crystal & space group & theory & remark & mixing enthalpy with respect to I4/mmm OsO$_{2}$Cl$_{2}$ and I4/mmm OsO$_{2}$Br$_{2}$ [meV/atom] \\
\hline
OsO$_{2}$BrCl & Fmm2, no. 42 & MACE-MPA-0 (machine-learned potential) & doubtful: it includes the strain energy of another functional's geometry & -3.838 \\